Computed values

crystal; space group; system; functional; remark; E_form [eV]
triclinic MgPd3P (magnesium palladium phosphide); P-1; neutral Pd_P, 30-atom supercell, elemental reference states; DFT-HSE06; doubtful: it includes the strain energy of another functional's geometry; 1.8
Ti2Te; I4/mmm; neutral Te vacancy, 27-atom cell, Ti-rich; DFT (LDA); doubtful: it includes the strain energy of another functional's geometry; 2.7
tetragonal Na2H4AlO4Cl; P4/nmm; neutral Al_Na, 48-atom supercell, elemental reference states; DFT-r2SCAN; doubtful: the cell's symmetry or starting geometry may have kept it from a lower structure; 5.3
hexagonal Zr4C2SbAs; P-6m2; neutral O_i, 32-atom supercell, elemental reference states; vdW-DF-cx; doubtful: it includes the strain energy of another functional's geometry; -2.3
tetragonal LaMnRuP2 (lanthanum manganese ruthenium phosphide); I-4m2; neutral P_i, 25-atom supercell, elemental reference states; DFT-r2SCAN; -; 1.8
Sn2Ge13Si; P3m1; neutral Sn-on-Ge antisite (site 9 of 13), 48-atom cell, from the pure elements; DFT-PBEsol; -; 0.1
monoclinic InAl5As6 (indium aluminum arsenide); C2; neutral V_In, 48-atom supercell, elemental reference states; DFT-HSE06; -; 4.2
tetragonal NiAu3 intermetallic; P4/mmm; neutral C_i, gold-rich, 32 atoms/cell; DFT-r2SCAN; -; 1.2
orthorhombic Ga6P4SbAs; C222; neutral As_Ga (next to 4 P), 48-atom supercell, elemental reference states; PET-OMAD-S (machine-learned potential); -; 2.0
trigonal Ba3YNb2O9 (barium yttrium niobium oxide); P-3m1; neutral Nb_i, 30-atom supercell, elemental reference states; DFT-PBEsol; -; 5.7
rhombohedral GeSi11; R3; neutral Si_Ge, silicon-rich, 48 atoms/cell; mBEEF; doubtful: it includes the strain energy of another functional's geometry; 0.2
KBiS2; P-3m1; neutral K vacancy, 36-atom cell, from the pure elements; MACE-MPA-0+D3(BJ) (machine-learned potential); -; 2.5
orthorhombic Mg14AlSn intermetallic; Amm2; neutral Ar_i, 32-atom supercell, elemental reference states; DFT-r2SCAN; -; 4.7
trigonal Zr3S4Se2; P-3m1; neutral V_Zr (next to 6 S), 36-atom supercell, elemental reference states; DFT (LDA); doubtful: it includes the strain energy of another functional's geometry; 9.3
hexagonal LaPd4B (lanthanum palladium boride); P6/mmm; neutral V_Pd (6-fold site), 36-atom supercell, elemental reference states; OFR2; doubtful: it includes the strain energy of another functional's geometry; 1.6
rhombohedral MoIr3O8 (molybdenum iridium oxide); R-3; neutral V_O (next to 2 Ir and 1 Mo), 24-atom supercell, elemental reference states; DFT-r2SCAN; -; 4.1